DFT results

Zr2N2O (No. 11), +3% isotropic strain within the (001) plane / DFT-PBE / wavenumber of the lowest-lying optical phonon at the Brillouin zone centre (negative if imaginary): -52.37 cm-1
K2CaTiO4 (Pmm2) / MACE-MPA-0 (machine-learned potential) / wavenumber of the lowest-lying optical phonon at the Brillouin zone centre (negative if imaginary): -436.5 cm-1
CrB-type CaSi (No. 63), 4 GPa / PET-OMat-S (machine-learned potential) / wavenumber of the lowest-lying optical phonon at the Brillouin zone centre (negative if imaginary): 165.8 cm-1
ThNiSn (F-43m) / AM05 / wavenumber of the lowest-lying optical phonon at the Brillouin zone centre (negative if imaginary): 149.3 cm-1
Ti2WMoSi4 (Pmm2) / MACE-MPA-0 (machine-learned potential) (remark: doubtful: it relaxed to a cell whose proportions differ from the given one's by over 8%) / wavenumber of the lowest-lying optical phonon at the Brillouin zone centre (negative if imaginary): -120.1 cm-1
Li2InSb (P4/mmm) / DFT-PBEsol / wavenumber of the lowest-lying optical phonon at the Brillouin zone centre (negative if imaginary): 70.24 cm-1
AlB2N3 (No. 42), 3 GPa / r²SCAN+rVV10 / wavenumber of the lowest-lying optical phonon at the Brillouin zone centre (negative if imaginary): -123.5 cm-1
NaPb (P4/mmm) / MACE-MPA-0 (machine-learned potential) / wavenumber of the lowest-lying optical phonon at the Brillouin zone centre (negative if imaginary): 102.8 cm-1